ZrSiO4 (space group I41/amd), vacancy of Si, net spin 0 μB at charge -2 and 1 μB at charge -3, in a metastable form at charge -2; HISS (remark: one charge is never the lowest (negative U); a lower electronic state was found; such values missed their lab check); E_rel (q = -2, from the q = -3 geometry): 3.05 eV; E_rel (q = -3, from the q = -2 geometry): 4.99 eV
CHCHCCHCHCC* → CHCHCCHCH* + C2* on Al-terminated NiAl(100); RPBE//rev-vdW-DF2; activation energy (Ea) relative to the adsorbed reactant state: 1.10 eV
gas-phase protolysis TaH3Cp2 + N2H4 → TaH3(NH2NH)Cp + CpH; PBE0-D3(BJ)//ωB97X-D3(BJ) (remark: the same calculation in ωB97M-V missed its lab check on transition metals' reaction enthalpies); molar reaction enthalpy ΔrH at T = 298 K: 96.3 kJ mol⁻¹
the reaction MoO2Br2* → MoOBr2* + O* on Mo(321) precovered with 7.2 CH3 per nm², 1.11 nm² cell; harmonic transition-state theory on rev-vdW-DF2 (remark: this method missed its lab check on clean surfaces' barriers; the barrier may be too high, as the path starts above the reactants' lowest state; the layer rearranges into a higher form than its reference, and a lower one may exist; the search may have missed a lower arrangement of the layer; may be too fast, as any rise to the separated fragments isn't counted); common logarithm of the reaction probability per surface collision from the gas phase at 300 °C, layer blocking not included: 0.0
adsorbed Bi monomer on Si(100)-(2×1) with one H at each end of every surface dimer; rev-vdW-DF2 (remark: the same calculation in r2SCAN+rVV10 missed its lab check on metal adatoms); energy change on adsorbing an isolated atom on the surface (negative if bound): -1.956 eV
Langmuir–Hinshelwood step between Ir(hfac)* and O* forming Ir* and CF3C(O)2CHC(CF3)O* on Ir(100), hfac: hexafluoroacetylacetonate; RPBE//rev-vdW-DF2 (remark: this method puts whole depositions too far uphill); reaction energy E_rxn, non-interacting separate adsorbates: 0.41 eV
amorphous In-Ga-Zn-O (In:Ga:Zn = 1:2:1), O atom (neighbours Ga at 1.83 Å (which has 4 O), Ga at 1.87 Å (4 O), Zn at 1.93 Å (4 O)), pristine, quenched model 7; HSE06 ΔSCF on r2SCAN geometries (remark: not checked against measurements; a learned potential made the glass); O 1s XPS binding energy shift vs. the mean over O atoms in the defect-free film: 0.94 eV
vacancy-compensated Be-doped Pca2₁ HfO2, Be on 3.12% of cation sites and vacancies on 1.56% of O sites, (111) film, +2% biaxial strain, Hf31BeO63 SQS cell, homogeneous polarization switching via Pbcm with O crossing the cation planes; DFT (PBEsol) (remark: not checked against measurements); energy barrier for polarization reversal: 194.2 meV per formula unit; energy of the switched state relative to the initial state, with the dopant sites unchanged: 18.9 meV per formula unit; ferroelectric polarization Ps along c, half of the total reversal 2P_s: 75.6 μC/cm2
β-Si3N4 (space group P63/m), Tc on Si's site, net spin 2 μB at charge -5 and 1 μB at charge -6; HISS (remark: an unsure charge correction; such values missed their lab check); vertical defect-to-conduction-band transition energy, initial charge -6: 1.09 eV; vertical luminescence energy for valence-band hole capture, initial defect charge -6: 5.53 eV
bare InP(110) surface, surface In atom (bonded to 3 P, and to O of the adsorbate; 0.2 Å below the adsorbate-free surface's top heavy atom) beside the adsorbed product of the step MeOH → OMe* + H* (MeOH dissociates at a bond to H), surface coverage 0.68 nm⁻²; r2SCAN ΔSCF on r2SCAN+rVV10 geometries (remark: its lab check passed, but had no case like this; the product may have lower forms); XPS chemical shift of In 3d5/2 from the substrate component: -0.33 eV; initial-state component of the In 3d5/2 binding energy shift with respect to the substrate line: -0.67 eV; final-state term of ΔEB(In 3d5/2) relative to the substrate peak: 0.34 eV
hafnium orthosilicate (space group I4_1/amd, tetragonal), O monovacancy complexed with a F substitutional on O, charge -2, spin 1/2, about Cs symmetry, nucleus: F with 2 Hf at 2.06 to 2.23 Å, part of the defect, 4.36 Å from the atom with the most spin; PBEsol on HSE06 geometries (remark: in a test radical the isotropic part was over 25% off the all-electron value); isotropic ¹⁹F hyperfine coupling constant: -23.2 MHz; axial component b of the fluorine-19 hyperfine interaction (A∥ = a_iso + 2b): -2.33 MHz
Al(NH2)2F + NH3 → Al(NH2)3 + HF (gas-phase protonolysis); collision-limit rate theory on CCSD(T)//ωB97X-D3(BJ) (remark: the same calculation in ωB97M-V missed its lab check on rates; no saddle was found, and the real rate may be far lower); log10 of the upper-bound bimolecular rate constant in cm³/(molecule·s) at 100 °C (high-pressure limit): -24.0; log10 of the upper-bound bimolecular rate constant in cm³/(molecule·s) at 200 °C (high-pressure limit): -20.9; log10 of the upper-bound bimolecular rate constant in cm³/(molecule·s) at 300 °C (high-pressure limit): -18.8; log10 of the upper-bound bimolecular rate constant in cm³/(molecule·s) at 400 °C (high-pressure limit): -17.4
amorphous In-Ga-Zn oxide (In:Ga:Zn = 1:1:4), Zn atom (bonded to 4 O; 3.68 Å from the defect) at interstitial H (charge -1; as H on metal; nearest metals Zn at 1.6 Å, Zn at 1.8 Å, Zn at 2.7 Å, Zn at 3.0 Å and Ga at 3.1 Å); r2SCAN meta-GGA (remark: not checked against measurements; a learned potential made the glass; usually not the lowest form at this charge; without the cell's charged background, about 0.2 eV higher per unit of positive charge; with the core hole its sign may differ); ΔEB(Zn 1s, initial state) with respect to the pristine-film Zn average: -0.36 eV; initial-state contribution to the Zn 1s binding energy shift, referenced to the same atom with no defect present: 0.05 eV
Mg on Ga's site with added H near the interface of Al2O3 on GaN(0001), Ga-face GaN(0001)/Al2O3, interface no. 1, 3.5 Å on the GaN side; HISS (remark: one site in one model; shallow levels aren't counted; its depth differs with its charge); lowest-energy charge state over the entire GaN bandgap: 0.00 e
adsorbed Pt monomer on Cu(110) stretched biaxially by 3%; transition-state theory on r2SCAN+rVV10 (remark: not checked against measurements; the adatom is metastable, as it's lower once it enters or rearranges the surface; the prefactor is assumed, and may be tenfold off); per-path rate constant for adatom exchange with a surface atom at 25 °C: 610000 s⁻¹; per-path rate constant for adatom exchange with a surface atom at 100 °C: 1.2e+07 s⁻¹; per-path rate constant for adatom exchange with a surface atom at 250 °C: 3.6e+08 s⁻¹; per-path rate constant for adatom exchange with a surface atom at 400 °C: 2.4e+09 s⁻¹
(101)-oriented alpha-cristobalite SiO2 with 4.9 Q3 Si-OH surface sites per nm², band of the symmetric N-C stretch of CH3 bonded to N (mixed with the rock of CH3 bonded to N; Si-N stretch of N bonded to two C and Si; the higher in wavenumber of 2 such; one mode per cell) at the reacting site after the step O-SiMe3* + SiH(NMe2)3 → O-SiH(NMe2)2* + SiMe3(NMe2) (earlier: SiMe3(NMe2) binds at O-H and loses NMe2 as HNMe2), lateral cell size 1.6 nm²; rev-vdW-DF2 (remark: the product may have lower forms); d_avg of the bonds involved in the stretching mode: 1.457 Å
SiO2/GaN(1-100) stack, Si atom (bonded to 1 H at 1.44 Å and 3 O at 1.58 to 1.63 Å; bonded to the added H; 1.9 Å into the amorphous SiO2 from the interface) at an N vacancy with added 2 H (charge +1; 0.3 Å into the amorphous SiO2 from the interface) in a stack; HSE06 hybrid DFT (remark: one small model of the interface; atoms move off their sites; a lower structure may be missing); q_Si (IAO, ground state): 1.61 e
bare W(110), surface W atom (bonded to H and 10 W, and to C of the adsorbate; level with the adsorbate-free surface's top heavy atom; one of 4 alike) beside the adsorbed product of the step ZnEt* → Zn* + Et* (earlier: ZnEt2 dissociates at its bond to Et), coverage 0.88 per nm²; r2SCAN+rVV10 (remark: the product may have lower forms); tungsten–hydrogen bond length: 2.15 Å; minimum W–W bond length: 2.68 Å; d_max(W–W): 3.17 Å; r(W_surf–C_ads): 2.45 Å
wurtzite gallium(III) nitride, Ir interstitial defect, charge +2, spin 1/2, about Cs symmetry, nucleus: N with 4 Ga at 1.89 to 1.95 Å, 4.05 Å from the atom with the most spin; HSE06 hybrid DFT (remark: this charge is never the stable one); smallest-magnitude principal value of the ¹⁴N hyperfine tensor: 5.35 MHz; intermediate-magnitude principal value of the ¹⁴N hyperfine tensor: 5.36 MHz; ¹⁴N HFC tensor principal value of greatest magnitude: 11.8 MHz; core polarisation term of the ¹⁴N isotropic HFCC: -2.05 MHz
dimerized Ge(100)-(2×1), θ(H) = 1 ML, one H on every dimer atom, reaction Ge-H* + Si2Cl6 → Ge-Cl* + SiH(SiCl3)Cl2 (ligand's swap with surface hydrogen; SiCl3 = trichlorosilyl), 1.28 nm² slab cell; transition-state theory on r2SCAN+rVV10 (remark: not checked against measurements); log10 k (s⁻¹) for barrier crossing from the adsorbed state, 300 °C: 0.8; log10 k (s⁻¹) for barrier crossing from the adsorbed state, 400 °C: 2.6
4H-SiC(000-1), with one H on each top C atom, after replacing 3.1 H per nm² by Br, 0.98 nm² cell; r2SCAN+rVV10 (remark: from a provisional projection; on the hexagonally stacked one of this polytype's two terraces); back-bond strength as mean ICOHP before modification, C–Si bonds that stay intact at surface C bonding to 1 added Br: -7.27 eV; mean ICOHP of the intact C–Si back bonds after modification, for surface C bonded to 1 added Br: -7.24 eV
amorphous InZnO_x (In/Zn = 1/1), In atom (neighbours O at 2.09, 2.15, 2.18, 2.23 and 2.55 Å; H at 1.82 Å; nearest metal Zn at 2.80 Å; 1.82 Å from the defect) at an O vacancy with one H 3.4 Å away (charge -1; as H on metal; the missing O was bonded to 3 In and 1 Zn; the metals nearest to the vacant site are Zn at 1.6 Å, In at 1.9 Å, In at 1.9 Å, In at 2.8 Å and In at 3.4 Å); HSE06 on r2SCAN geometries (remark: such values missed their lab check, which had only other elements; a learned potential made the glass; it may ionize in a larger cell; metals trap two of the electrons, and in HSE06 such forms are almost never as stable as charge +1); ¹¹⁵In C_Q: -232 MHz; ηQ: 0.63
fragmentation of surface-bound Zn(C2H5)2 into surface-bound Zn(C2H5) and C2H5 on the (111) face of rhodium initially covered by 5.0 C2H5/nm², simulation cell of 1.01 nm² in the surface plane; r2SCAN+rVV10//rev-vdW-DF2 (remark: the same calculation in rev-vdW-DF2 missed its lab check on clean surfaces' barriers; an adsorbed state may be short-lived; only a state on top of the layer, and a chemisorbed one may have been missed; the saddle has no imaginary mode on a rigid slab; getting through the layer probably has a higher barrier; the saddle is mainly another motion than the bond's breaking; the slab's lower magnetic state isn't used; the top lies below the separated reactants or products); activation energy (Ea) relative to the adsorbed reactant state: -0.16 eV
the gas-phase dissociative electron attachment e⁻ + ZrF4(NCMe) → ZrF3(NCMe) + F⁻, NCMe: acetonitrile; PBE0-D3(BJ)//ωB97X-D3(BJ) (remark: not checked against measurements); thermochemical reaction threshold ΔE(0 K): 2.83 eV